When Int2 (WO<sub>2</sub>(OH)-OWO<sub>2</sub>OH + HBr, W–O cleavage, WO<sub>3</sub> cluster model, aq.) (3 further explicit waters, etchant at 1 mol/L, its parts already together, a path on which the metal first binds the new group; at this point: with the bond whole and a new group other than water on the metal) is calculated with B3LYP-D4/C-PCM, the distance between the central W and the leaving O is 2.275 angstrom, the W–Br bond distance (new bond) is 2.598 angstrom and the bond angle between the newly attached and departing groups is 81 deg.

When the gas-phase reaction W(OH)2Br3 + H2O → W(OH)3Br2 + HBr is calculated with ωB97X-D3(BJ), the new W–O bond length in the first product is 1.86 angstrom, the Mayer's bond order for the new tungsten-oxygen bond in the first-listed product is 1.22, the Hirshfeld charge q(W) in the first product is 0.69 e, the length of the newly formed H–Br bond in the second product is 1.42 angstrom and the H–Br Mayer bond order in the second product (new bond) is 0.99.

We ran B3LYP-D4/C-PCM on the intermediate in the aqueous cleavage of the W-O bond of WO2(OH)-OWO2OH (a cluster model of WO3) by F⁻ (1 further explicit water, etchant at 1 mol/L, a path on which the metal first binds the new group; at this point: with the bond whole and a new group other than water on the metal) and found that its distance between the central W and the leaving O is 1.922 angstrom, its W–F bond distance (new bond) is 1.929 angstrom and its bond angle between the newly attached and departing groups is 151 deg.

We ran ωB97X-D3(BJ) on the gas-phase reaction W(OH)2F4 + H2O → W(OH)3F3 + HF and found that its new W–O bond length in the first product is 1.86 angstrom, its Mayer's bond order for the new tungsten-oxygen bond in the first-listed product is 1.24, its Hirshfeld charge q(W) in the first product is 0.91 e, its length of the newly formed H–F bond in the second product is 0.93 angstrom and its H–F Mayer bond order in the second product (new bond) is 0.97.